With r²SCAN, we obtain for the recoil ejection of F from the surface of (100) germanium substrate, originally bare with buckled dimers in a p(2×2) pattern, that has taken up 7.8 × 10¹⁴ F atoms cm⁻² (outermost F atom with 1 F-Ge bond to the surface, recoil along the outward surface normal, 1.28 nm² cell, 0 K) (remark: Bader's method divides the host's own bonds unreliably) an avg. Bader charge (bonded Ge neighbors, pre-kick) of 1.21 e.